Calculated properties

SCAN run on ordered Mg0.75Zn0.25O (Pm-3m), biaxially strained by -0.8% in the (001) plane finished: strain energy = 1.403 meV atom⁻¹, average in-plane stress (tensile positive) = -2.813 GPa
PBE run on Rb3CuO2 (R-3c), shear strain of +2.25% between the [0001] and [11-20] directions finished: strain energy = 0.359 meV atom⁻¹
PET-OMAD-S (machine-learned potential) run on ordered Ta0.5Nb0.5Mo2P3 (Cm), biaxially strained by -3% in the (100) plane finished: strain energy = 30.46 meV atom⁻¹, average in-plane stress (tensile positive) = -10.67 GPa
PBEsol run on ordered In0.625Sc0.375N (Cmm2), biaxially strained by +1.5% in the (010) plane finished: strain energy = 4.686 meV atom⁻¹, average in-plane stress (tensile positive) = 3.477 GPa
MACE-MPA-0 (machine-learned potential) run on CoNiGeSi (Pm), -1% strain applied along the [001] axis finished: strain energy = 0.369 meV atom⁻¹, longitudinal stress in uniaxial tension (+) or compression (−) = -0.924 GPa
PBEsol run on Hg2Nb2O7 (Fd-3m), biaxially strained by +0.5% in the (001) plane finished: strain energy = 0.505 meV atom⁻¹, average in-plane stress (tensile positive) = 1.211 GPa
MACE-MPA-0 (machine-learned potential) run on TaNbCo6 (P4/mmm), +2.4% uniaxial strain along [001] finished: strain energy = 4.807 meV atom⁻¹, longitudinal stress in uniaxial tension (+) or compression (−) = 5.294 GPa
PBEsol run on SrPbSiGeO6 (Pmmm), biaxially strained by -1.5% in the (001) plane finished: strain energy = 7.154 meV atom⁻¹, average in-plane stress (tensile positive) = -7.285 GPa
CHGNet 0.3.0 (machine-learned potential) run on Sc3InN4 (R-3m), +1.5% uniaxial strain along [1-100], other dimensions held finished: strain energy = 2.121 meV atom⁻¹, longitudinal stress in uniaxial tension (+) or compression (−) = 3.899 GPa
PBEsol run on SnGeSi10 (Cm), +2.4% biaxial strain in the (001) plane finished: strain energy = 14.03 meV atom⁻¹, average in-plane stress (tensile positive) = 4.285 GPa
SevenNet-l3i5+D3(BJ) (machine-learned potential) run on Ti2Si3C5 (R3m), +1.6% strain applied along the [1-100] axis finished: strain energy = 2.001 meV atom⁻¹, longitudinal stress in uniaxial tension (+) or compression (−) = 3.604 GPa
MEAM (force field) run on MnCoNi2 (Pmmm), -4.5% [001] uniaxial strain, lateral dimensions fixed finished: strain energy = 23.88 meV atom⁻¹, longitudinal stress in uniaxial tension (+) or compression (−) = -16.30 GPa
PBE+D3(BJ) run on 1T-HfS2 (P-3m1), +2.4% biaxial strain in the (0001) plane finished: strain energy = 12.23 meV atom⁻¹, average in-plane stress (tensile positive) = 3.747 GPa
MACE-MPA-0 (machine-learned potential) run on rock-salt EuO, +0.5% strain applied along the [111] axis finished: strain energy = 0.194 meV atom⁻¹, longitudinal stress in uniaxial tension (+) or compression (−) = 0.750 GPa
PBEsol run on SbGaSe2Te, 2D form, biaxial in-plane strain ε = -0.5% finished: strain energy = 0.538 meV atom⁻¹, mean normal membrane stress (tension positive) = -0.494 N/m
r2SCAN run on ScGaN2 (R-3m), +1% biaxial strain in the (10-10) plane, other dimensions held finished: strain energy = 3.329 meV atom⁻¹, average in-plane stress (tensile positive) = 5.247 GPa
PET-OMAD-S (machine-learned potential) run on Ni3Cu3Sn2 (P-6m2), shear strain of +3% between the [11-20] and [1-100] directions finished: strain energy = 1.604 meV atom⁻¹, tangential stress = 1.385 GPa
LDA run on MoSSe (P-6m2), -1.6% strain applied along the [1-100] axis finished: strain energy = 3.109 meV atom⁻¹, longitudinal stress in uniaxial tension (+) or compression (−) = -3.449 GPa
PET-OMat-S (machine-learned potential) run on BCT-ZnO, -1.5% strain applied along the [100] axis finished: strain energy = 0.659 meV atom⁻¹, longitudinal stress in uniaxial tension (+) or compression (−) = -1.039 GPa
SevenNet-l3i5 (machine-learned potential) run on TiTa2NbC4 (Cm), +3% biaxial strain in the (010) plane, other dimensions held finished: strain energy = 40.38 meV atom⁻¹, average in-plane stress (tensile positive) = 18.30 GPa
SevenNet-l3i5 (machine-learned potential) run on SnGe3Si8 (P3m1), +2% strain applied along the [0001] axis finished: strain energy = 3.110 meV atom⁻¹, longitudinal stress in uniaxial tension (+) or compression (−) = 2.219 GPa
PET-MAD-S 1.6 (machine-learned potential) run on CSi9 (I-4), shear strain of +1.5% between the [100] and [001] directions finished: strain energy = 1.106 meV atom⁻¹, tangential stress = 1.316 GPa
MACE-MPA-0 (machine-learned potential) run on NaCoF4 (Cmmm), (001)-plane biaxial strain: -1.5%, cell clamped out of plane finished: strain energy = 1.650 meV atom⁻¹, average in-plane stress (tensile positive) = -1.308 GPa
PET-OMAD-S (machine-learned potential) run on ordered PtGe0.25Si0.75 (Pmc21), +2% [010] uniaxial strain, lateral dimensions fixed finished: strain energy = 4.781 meV atom⁻¹, longitudinal stress in uniaxial tension (+) or compression (−) = 4.951 GPa
WC run on PbSbS2Br (C2/m), -1% strain applied along the [100] axis finished: strain energy = 0.346 meV atom⁻¹, longitudinal stress in uniaxial tension (+) or compression (−) = -0.387 GPa
GFN1-xTB (tight binding) run on CoNiSi2 (Pmn21), (100)-plane biaxial strain: +2%, cell clamped out of plane finished: strain energy = 10.07 meV atom⁻¹, average in-plane stress (tensile positive) = 5.726 GPa
PBE run on Na3TaNb2O9 (P-3m1), +1% biaxial strain in the (0001) plane finished: strain energy = 2.207 meV atom⁻¹, average in-plane stress (tensile positive) = 2.922 GPa
GFN1-xTB (tight binding) run on ordered PbS0.25Se0.25Te0.5 (Pmm2), biaxially strained by +0.8% in the (010) plane finished: strain energy = 2.481 meV atom⁻¹, average in-plane stress (tensile positive) = 1.761 GPa
SevenNet-l3i5+D3(BJ) (machine-learned potential) run on NaMnO2 (P2/c), -0.8% biaxial strain in the (010) plane finished: strain energy = 0.996 meV atom⁻¹, average in-plane stress (tensile positive) = -1.824 GPa
SevenNet-l3i5 (machine-learned potential) run on Cr2WHfN4 (P3m1), -3% biaxial strain in the (0001) plane finished: strain energy = 18.99 meV atom⁻¹, average in-plane stress (tensile positive) = -11.82 GPa
GFN1-xTB (tight binding) run on Ga3Al3As5Sb (P3m1), biaxially strained by -1% in the (0001) plane finished: strain energy = 1.848 meV atom⁻¹, average in-plane stress (tensile positive) = -1.264 GPa
PBE run on Ag5CuSn2 (Pmm2), -2% biaxial strain in the (100) plane finished: strain energy = 4.553 meV atom⁻¹, average in-plane stress (tensile positive) = -2.195 GPa